DFT results

| formula | space group | system | functional | remark | result |
|---|---|---|---|---|---|
| quartz (silicon(IV) oxide) | P3221, #154 | boron–copper complex (B_{Si}–Cu_{i}), charge +1, spin 1/2, about C1 symmetry, nucleus: Si with 4 O at 1.60 to 1.66 Å, 3.4 Å from the atom with the most spin | r2SCAN on HSE06 geometries | the isotropic part lacks core polarization | A_iso(²⁹Si) -6.03 MHz; anisotropic part b of the silicon-29 hyperfine interaction (where A∥ = a + 2b) -1.04 MHz |
| HfV2H4 | I41/a | r2SCAN structure | PBEsol | - | ballistic conductance per unit area across the (001) plane 0.428 ×10¹⁵ S/m²; ballistic conductance per unit area across the (100) plane 0.569 ×10¹⁵ S/m²; ballistic conductance per unit area across the (110) plane 0.562 ×10¹⁵ S/m²; ballistic conductance per unit area across the (101) plane 0.560 ×10¹⁵ S/m²; ballistic conductance per unit area across the (111) plane 0.560 ×10¹⁵ S/m² |